r2SCAN on HSE06 geometries predicts that the molybdenum interstitial in monoclinic HfO2 (charge +1, spin 1/2, about C1 symmetry, nucleus: Mo with 6 O at 2.10 to 2.23 Å and 3 Hf at 2.58 to 2.70 Å, part of the defect and with the most spin) (remark: transition-metal guests' couplings missed their lab check; the orbital term is left out, and may be large) has an isotropic ⁹⁵Mo hyperfine coupling a of -31.9 MHz and an axial ⁹⁵Mo hyperfine coupling b (A∥ = a + 2b) of -16.1 MHz.